- tetragonal Al<sub>2</sub>SiTe (space group I-42d): LDA second-order elastic constant C<sub>13</sub> 44.76 GPa, second-order elastic constant C<sub>33</sub> 90.43 GPa, second-order elastic constant C<sub>44</sub> 38.42 GPa, Poisson's ratio (Hill) 0.280, speed of sound (longitudinal, polycrystalline) 5.421 km/s, transverse elastic wave velocity in the polycrystal 2.995 km/s
- monoclinic AgTlSe<sub>2</sub>O<sub>8</sub> (space group C2/m): PBEsol minimum optical phonon frequency ω<sub>min</sub> at the Γ point (imaginary modes negative) 40.96 cm^-1
- orthorhombic IrPtAl<sub>2</sub> (space group Cmme): r2SCAN volume per atom 14.2 Å³/atom
- tetragonal Lu<sub>2</sub>MoO<sub>6</sub> (space group I-42m): HSE06 (remark: without LO-TO splitting) highest optical phonon frequency at Γ 991 cm^-1
- monoclinic CsRb<sub>5</sub>Au<sub>2</sub>Br<sub>4</sub> (space group C2/m), -1% (001) biaxial strain: r2SCAN volume per atom 42.6 Å³/atom
- hexagonal ordered W<sub>0.25</sub>Mo<sub>0.75</sub>S<sub>2</sub> (space group P-6m2): HSE06+D3(BJ) B<sub>0</sub> 76 GPa
- tetragonal CuGa<sub>4</sub>AlTe<sub>8</sub> (space group P-42m): r2SCAN (remark: doubtful) m<sub>h</sub>* (harmonic average over directions) 0.790 mₑ
- orthorhombic ScIn<sub>2</sub>GaN<sub>4</sub> (space group Pmm2): LDA volume per atom 11.2 Å³/atom
- rhombohedral Ti<sub>2</sub>CuAl<sub>3</sub> (space group R-3m), +2.25% equibiaxial strain in (11-20), other strain components zero: PBEsol magnetization M 0.09 μ_B/atom
- hexagonal Hf<sub>2</sub>S (dihafnium sulfide) (space group P6<sub>3</sub>/mmc): LDA volume per atom 18.4 Å³/atom
- CuAgSi2N2O2 (space group Pm): MACE-MPA-0 (machine-learned potential) heat of formation -1.29 eV atom⁻¹
- monoclinic LiSeS<sub>7</sub> (space group Cm): HSE12 mean density of states in a window of roughly ±0.2 eV centred on E<sub>F</sub> 0.224 states/eV per atom
- orthorhombic Y<sub>2</sub>ScRh<sub>3</sub>Ni<sub>3</sub>In<sub>3</sub> (space group Imm2), +0.5% (010) biaxial strain: PET-OMAD-S (machine-learned potential) volume per atom 16.7 Å³/atom
- tetragonal NbIr (space group P4/mmm), ε_[100] = -1.5%, uniaxial: PBEsol minimum optical phonon frequency ω<sub>min</sub> at the Γ point (imaginary modes negative) 153.9 cm^-1
- TiMo3 (space group Immm): HSE06 (remark: doubtful: it includes the strain energy of another functional's geometry) heat of formation -0.12 eV atom⁻¹
- Na2BiIO6 (space group Fm-3m): PBEsol (remark: doubtful: two programs disagree under PBEsol) heat of formation -1.10 eV atom⁻¹